With r2SCAN shifted to the HSE06 gap, we obtain for La(OH)$_{2}$F (space group P2$_{1}$/m, No. 11) a RI (long-wavelength limit) of 1.68, a clamped-ion dielectric permittivity ε(∞) of 2.81, a refractive index at 589 nm of 1.69, a long-wavelength birefringence of 0.010, a refractive-index anisotropy at 589 nm of 0.013 and an Abbe value of 61.
Calculations on ordered ZnTe$_{0.8}$Se$_{0.2}$ (space group P3m1, No. 156) with r2SCAN+rVV10 yield a conduction-band density-of-states effective mass of 0.21 m_0, a N$_{C}$ (300 K) of 2.4e+18 per cm³, a splitting between the lowest and second-lowest conduction bands of 0.43 eV, a hole effective mass of 0.84 m_0, a m*$_{DOS}$,h of 1.2 m_0 and a valence-band effective DOS at 300 K of 3.4e+19 per cm³.
Calculations on Sr$_{3}$In$_{2}$Sn$_{9}$ (space group Immm, No. 71) with r²SCAN yield an interband contribution to ε$_{2}$ at 3 eV of 14 and an interband contribution to ε$_{2}$ at 5 eV of 3.8.
With r²SCAN, we obtain for ScAlSi (space group Pnma, No. 62) an average Bader volume per Sc atom of 11.6 Å3, an average Bader volume per Al atom of 10.4 Å3 and an average Bader volume per Si atom of 29.0 Å3.
With r2SCAN+rVV10, we obtain for Rb$_{2}$InP$_{2}$S$_{7}$ (space group C2/m, No. 12) a 3p orbital population per S atom (occupied states) of 4.6 and an occupied S 3p band center relative to the valence band maximum of -2.12 eV.
With r²SCAN, we obtain for AuSi (space group Cmcm, No. 63) (remark: metallic, and in good metals electrons carry most of the heat) a bulk/shear modulus ratio of 2.20, a compressional wave velocity of 3.50 km s⁻¹, a shear sound velocity of 1.86 km s⁻¹, an average sound velocity of 2.08 km s⁻¹, a θ$_{Debye}$ of 221 K and a glass limit of κ$_{lat}$ of 0.51 W/(m·K).
Calculations on Ba$_{2}$Ca$_{2}$Bi$_{2}$Se (space group I4/mmm, No. 139) with r2SCAN+rVV10 yield a mean net atomic charge of Ba from Bader analysis of 1.32 e, a mean net atomic charge of Ca from Bader analysis of 1.40 e, a mean net atomic charge of Bi from Bader analysis of -1.95 e and a mean net atomic charge of Se from Bader analysis of -1.53 e.
With r2SCAN+U, we obtain for LiAgPuBr$_{6}$ (space group P-31c, No. 163) an EFG V$_{zz}$ (Br) of 13.6 ×10²¹ V/m², a Br quadrupolar asymmetry parameter η$_{Q}$ of 0.99, an abs(C$_{Q}$) for Br of 102 MHz and a highest NQR transition frequency for Br of 58.4 MHz.
With r2SCAN+rVV10, we obtain for Ba$_{5}$P$_{9}$ (space group Fdd2, No. 43) a 44 component of the elastic stiffness tensor in Voigt notation of 20.6 GPa, a 55 component of the elastic stiffness tensor in Voigt notation of 16.1 GPa and a 66 component of the elastic stiffness tensor in Voigt notation of 19.4 GPa.
With r²SCAN, we obtain for Ba3Pd2O7 (space group I4/mmm) a resistivity × MFP, worst axis of 910 ×10⁻¹⁶ Ω m².
Calculations on TaNiCuAl (space group F-43m, No. 216) with r²SCAN yield a calculated energy gap of 0.00 eV.
With r²SCAN, we obtain for RaSr$_{3}$Ti$_{4}$O$_{12}$ (space group P4/mmm, No. 123) an E above hull of 11 meV atom⁻¹, an atomisation energy per atom of 6.39 eV/atom, a D$_{calc}$ of 5.90 g/cc and an E$_{form}$ (SOC) of -3.402 eV/atom.
With r²SCAN, we obtain for Y$_{2}$MgIr$_{4}$Sn$_{3}$ (space group P-4m2, No. 115) a 5p orbital population per Sn atom (occupied states) of 2.9 and a centroid of the occupied Sn 5p PDOS (E$_{F}$ = 0) of -3.74 eV.
With r²SCAN, we obtain for Rb2YOsO6 (space group Fm-3m) a 2p orbital population per O atom (occupied states) of 4.9 and a centroid of the occupied O 2p PDOS (E$_{F}$ = 0) of -3.53 eV.
With r²SCAN, we obtain for Hf$_{3}$VMn$_{8}$ (space group P3m1, No. 156) a Hf 5d contribution to N(E$_{F}$) in states per eV per Hf atom of 0.42, a V 3d contribution to N(E$_{F}$) in states per eV per V atom of 0.54 and a Mn 3d contribution to N(E$_{F}$) in states per eV per Mn atom of 0.32.
Calculations on CsDySnBr$_{6}$ (space group P312, No. 149) with r2SCAN+rVV10 yield a m$_{e}$* (∥ ab) of 1.3 m_0 and an electron effective mass along the c axis of 2.1 m_0.